Crystal  Space group  Case  Theory  Remark  Unrelaxed formation energy E_f [eV]  Total moment difference (final − initial) [μ_B]
Ti8Mo2Ir  C2/m  neutral Mo vacancy, Mo-rich  DFT-r2SCAN  ends as Ti on Mo's site beside a vacancy of Ti  3.43  0.0
AgBi6S9  C2/m  neutral S vacancy, site 4i at 0.28 0 0.62, S-rich  r²SCAN+rVV10  ends as Bi on S's site beside a vacancy of Bi  2.21  0.0